Computed values

| Crystal | Space group | System | Method | Remark | Result |
|---|---|---|---|---|---|
| CsCl-type TiRu | - | Nb replacing Ru (NbRu), dopant: Nb, 12.5% | r2SCAN | - | density of states within about 0.4 eV of the Fermi energy 0.573 states/eV per atom |
| HfTiMoPd | P4mm | - | mBEEF | - | formation energy -0.49 eV/atom |
| Sr2Mg6Sn3 (10-10) surface | P-62m | 22.4 Å thin film | r2SCAN | - | work function 3.37 eV |
| Zn2Ga | I4/mmm | In replacing Ga (InGa), site fraction 1/9 | WC | doubtful: it includes the strain energy of another functional's geometry | substitutional energy 0.54 eV |
| BaYAgSSe2 | Cmcm | neutral Y-on-Ag antisite defect (YAg), relative to the pure elements, supercell of 36 atoms | HSE06 | doubtful: it includes the strain energy of another functional's geometry | energy of formation 0.04 eV |
| BeZnS2 | Pmc21 | - | LDA | doubtful | electron effective mass m* 0.40 m_e |
| Sc2C3N6 | C2/m | - | GLLB-SC | doubtful | reciprocal of the direction-averaged inverse hole effective mass 1.443 m_e |
| SrSn5Te6 (010) surface | C2/m | 20.2 Å thin film | HISS | doubtful: it includes the strain energy of another functional's geometry | surface energy 0.31 J/m² |
| Fe5Pt4Pd | C2/m | neutral Pt-on-Fe antisite defect (PtFe) (site 2 of 3), relative to the pure elements, supercell of 30 atoms | LDA | doubtful: it includes the strain energy of another functional's geometry | energy of formation -0.10 eV |
| WAl | - | (001) slab, approx. thickness: 12 Å, orientation: {100} (parent cubic basis), substitution: Pt for outermost Al | mTASK | - | work function 4.69 eV |
| CaTlTeI | - | atomically thin sheet | PBEsol+D3(BJ) | doubtful | VBM depth below vacuum 6.00 eV |
| V5Ge | Cmmm | - | HSE06 | - | density of states within about 0.2 eV of the Fermi energy 0.533 states/eV per atom |
| NbW3Mo8 (010) surface | Cmmm | 14.1 Å thin film | vdW-DF | doubtful: it includes the strain energy of another functional's geometry | surface energy 3.28 J/m² |
| BaRuO3 | P63mc | F substituting for O, 5.56% F | LDA | doubtful: the cells may differ in a second way, such as a distortion that only some of them made, so their differences needn't come from the stated change | density of states within about 0.4 eV of the Fermi energy 0.569 states/eV per atom |
| GaAl3P2As2 | P3m1 | (11-20) surface, 9.8 Å film | r²SCAN+rVV10 | - | CBM depth below vacuum 3.84 eV |
| TiMo2 (10-11) surface | P-3m1 | 8.9 Å thin film | MS-B86bl | doubtful: it includes the strain energy of another functional's geometry | surface energy 2.74 J/m² |
| Mg5STe3Se | Cm | - | HSE06 | - | formation energy -1.19 eV/atom |
| MgGa2Te4 | R-3m | atomically thin sheet, 2-layer | HSE06+D3 | - | average distance from each atom to its closest neighbor 2.625 Å; thickness d from the bottommost to the topmost atom 24.42 Å; avg. interlayer spacing 13.99 Å |
| Mg6IrPd2 | P-3m1 | neutral Pd monovacancy (VPd), simulation box of 36 atoms | AM05 | - | density of states within about 0.4 eV of the Fermi energy 0.363 states/eV per atom |
| Ca5Ir3S6O6 | P-62m | - | r2SCAN | - | theoretical VBM–CBM gap 0.00 eV |
| ZrPd2Cu (100) surface | Pmmn | 6.8 Å thin film | MACE-MPA-0 (machine-learned potential) | - | surface energy 1.44 J/m² |
| LaNi4Zn2 | I4/mmm | (100) surface, 9.3 Å film | WC | - | work function 3.54 eV |
| Ga2Al2B3P7 | Cm | neutral Ga-on-Al antisite defect (GaAl) (site 1 of 2), relative to the pure elements, supercell of 42 atoms | HSE06 | doubtful: it includes the strain energy of another functional's geometry | energy of formation 0.39 eV |
| MgCd3Zn2S6 | Cm | - | HSE06 | - | V/N 23.1 A^3/atom |